Simulation summary

Q: What does PBE0-D3(BJ)//ωB97X-D3(BJ) give for the gas-phase dissociative ionization e⁻ + HfCp2(OMe) → HfCp(OMe)⁺ + Cp + 2 e⁻ (remark: not checked against measurements)?
A: The thermochemical threshold E_th(0 K) is 10.15 eV.

Q: What does r²SCAN-D4//PBE0-D3(BJ) give for the gas-phase reaction CuCp(PH3) → CuCp + PH3 (remark: this method missed its lab check)?
A: The bond strength as the dissociation enthalpy at T = 298 K is 213.2 kJ mol⁻¹.

Task: estimate the r²SCAN ΔSCF on r²SCAN+rVV10 geometries result for a C atom (bonded to H and 2 C, and to Si of the surface) of intact adsorbed pyrrole on clean C54-TiSi2(001) (adsorption density 0.64 nm⁻²) (remark: its lab check passed, but had no case like this; the thin slab distorts; the surface is metastable, as it has a lower form).
Answer: C 1s binding energy (referenced to the Fermi level, calibrated to one measured line) 284.60 eV

Q: What does rev-vdW-DF2 give for hydrogen abstraction from NH3* by acac*, yielding NH2* and Hacac*, on Rh(111) (Hacac: acetylacetone (enol), acac: acetylacetonate) (remark: not checked against measurements)?
A: The reaction energy with each species adsorbed separately is 0.24 eV.

Q: What does r²SCAN+rVV10//rev-vdW-DF2 give for SiH2I2 adsorbed on Si-terminated HfSi(210) (axes b < c < a) (remark: the same calculation in rev-vdW-DF2 missed its lab check on binding energies; some starts fell apart, so it may be short-lived)?
A: The harmonic-oscillator adsorption free energy at 10 Pa, 200 °C is -0.83 eV, the harmonic-oscillator adsorption free energy at 10 Pa, 300 °C is -0.56 eV and the harmonic-oscillator adsorption free energy at 10 Pa, 400 °C is -0.29 eV.

Q: What does a collision-limit estimate on CCSD(T)//PBE0-D3(BJ) with Lindemann falloff give for the gas-phase reaction Al(C2H5)2(CH3O) → Al(C2H5)(CH3O)(CH2) + CH3 (remark: not checked against measurements)?
A: The upper bound on the rate constant as log10(k/s⁻¹), 300 °C, 100 Pa N2 is -11.9.

Task: estimate the DFT-LDA result for vacancy-compensated Zn-doped Pca2₁ ZrO2, Zn on 3.12% of cation sites and vacancies on 1.56% of O sites ((111) film, 0% biaxial strain, Zr31ZnO63 SQS cell, single domain, axis 1 = long axis, axis 3 ∥ P (fluorite reference)) (remark: not checked against measurements).
Answer: C11 372 GPa, C22 375 GPa, C33 368 GPa, C23 129 GPa, C13 122 GPa and C12 151 GPa

Task: estimate the r²SCAN+rVV10 result for the ligand transfer F* + AlH(CH3)2 → H* + AlF(CH3)2, which hands H to a top Zr atom (originally bonded to 6 F) on β-ZrF4 (100) facet (periodic surface cell, 1.54 nm² in area) (remark: this method missed its lab check on barriers; a higher saddle may lie on the way; a lower path may exist).
Answer: forward activation barrier starting from the adsorbed reactant 0.60 eV, transition-state energy vs. reactants at infinite separation -1.24 eV, activation energy of the reverse reaction, measured from the adsorbed products 0.33 eV and overall barrier height with desorption, max(E_j − E_i) for state j after state i 2.35 eV